With r2SCAN, we obtain for ReLi₂Br₄Cl₂ in P-1, #2 (remark: not the ground state) a largest atomic spin magnetic moment of 1.911 μB. Calculations on the sodium rhodium telluride NaRhTe₂ in R-3m, #166 with HSE06 yield a calculated band gap of 0.7 eV. Calculations on AlBAs2 in R3m (at 20 GPa) with CHGNet 0.3.0 (machine-learned potential) (remark: doubtful: it relaxed to a cell whose proportions differ from the given one's by over 8%) yield a lowest zone-center optical phonon frequency (negative if imaginary) of -51.70 cm⁻¹. Calculations on FeNaO₆Br in P312, #149 (on the lattice of NaFeO6I) with evGW0@r2SCAN yield a calculated band gap of 1.8 eV.